Computed values

tetragonal Sc₃BC₃ (space group P4/mmm), neutral C vacancy (next to 6 Sc), 28-atom host supercell / HSE06 / DOS near EF (about ±0.4 eV): 0.222 states/eV per atom